We ran HSE06 on r2SCAN+rVV10 geometries on an unsupported (112) nanosheet comprising 8 cationic layers of t-HfO2 (P42/nmc) (indices based on a 3.6 × 3.6 × 5.2 Å unit cell, -1.5% in-plane biaxial strain, no adsorbates) (remark: not checked against measurements; it may have no barrier to the lower form; only metastable; the k-mesh can miss a band edge) and found that its mean electron affinity χ of the two faces, referenced to the bulk conduction band minimum is 1.77 eV. When a slab model of the monoclinic ZrO2 (001) surface (P21/c, free-standing, 6 cation layers) (both in-plane lattice parameters strained by +3%, bare faces) is calculated with HSE06 on r2SCAN+rVV10 geometries (remark: not checked against measurements; the k-mesh can miss a band edge), the mean electron affinity χ of the two faces, referenced to the bulk conduction band minimum is 2.97 eV. We ran HSE06 on r2SCAN+rVV10 geometries on a free-standing (100) film of 6 cation layers cut from cubic (fluorite, Fm-3m) CeO2 (with 1 NH3 taken up on each face per 29 Å² cell) (remark: not checked against measurements; sensitive to the arrangement of H; the k-mesh can miss a band edge) and found that its mean electron affinity χ of the two faces, referenced to the bulk conduction band minimum is 3.63 eV. We ran one-shot HSE06 on r2SCAN+rVV10 orbitals and geometries on an unsupported (100) thin film of β-phase (C2/m) Ga2O3 with a thickness of 6 cation layers (indexed on a 12.2 × 3.0 × 5.8 Å cell, 2×1 cell, with 2 × (O replaced by NH) on each face per 35 Å² cell) (remark: not checked against measurements; sensitive to the arrangement of H; the k-mesh can miss a band edge) and found that its mean electron affinity χ of the two faces, referenced to the bulk conduction band minimum is 2.55 eV. When a slab model of the monoclinic Hf0.5Zr0.5O2 (100) surface (P21/c, free-standing, 6 cation layers) (ordered in alternate Hf and Zr planes, both in-plane lattice constants strained by +3%, zero adsorbate coverage) is calculated with HSE06 on r2SCAN+rVV10 geometries (remark: not checked against measurements; the k-mesh can miss a band edge), the mean electron affinity χ of the two faces, referenced to the bulk conduction band minimum is 3.39 eV. When a free-standing rock-salt (Fm-3m) ZnO(110) slab with 12 cation layers (before adsorption) is calculated with one-shot HSE06 on r2SCAN+rVV10 orbitals and geometries (remark: not checked against measurements; the k-mesh can miss a band edge), the mean electron affinity χ of the two faces, referenced to the bulk conduction band minimum is 3.89 eV. When the 10-cation-layer unsupported (001) slab of anatase TiO2 (space group I41/amd) (before adsorption) is calculated with one-shot HSE06 on r2SCAN+rVV10 orbitals and geometries (remark: not checked against measurements; one-shot gaps come out too wide in this compound; the k-mesh can miss a band edge), the mean electron affinity χ of the two faces, referenced to the bulk conduction band minimum is 3.87 eV. We ran one-shot HSE06 on r2SCAN+rVV10 orbitals and geometries on a free-standing rock-salt (Fm-3m) AlN(100) slab with 12 cation layers (before adsorption) (remark: not checked against measurements; the k-mesh can miss a band edge) and found that its mean electron affinity χ of the two faces, referenced to the bulk conduction band minimum is -0.58 eV. We ran one-shot HSE06 on r2SCAN+rVV10 orbitals and geometries on a free-standing (001) film of 3 cation layers cut from rutile (P42/mnm) SnO2 (bare) (remark: not checked against measurements; a one-shot gap may be too wide; the k-mesh can miss a band edge) and found that its mean electron affinity χ of the two faces, referenced to the bulk conduction band minimum is 4.91 eV. When a free-standing (001) film of 6 cation layers cut from θ (C2/m) Al2O3 (indexed on a 11.8 × 2.9 × 5.6 Å cell, 2×1 cell, with 2 HF taken up on each face per 34 Å² cell) is calculated with r2SCAN+rVV10 (remark: not checked against measurements; sensitive to the arrangement of H; the k-mesh can miss a band edge), the mean electron affinity χ of the two faces, referenced to the bulk conduction band minimum is 2.66 eV.